{"formula": "gaseous GaMe3(PH3)", "case": "name: trimethyl(phosphine)gallium", "xc": "ωB97M-V without VV10//ωB97X-D3(BJ)", "remark": "not checked against measurements", "mean static electronic polarizability [Å³]": 14.9}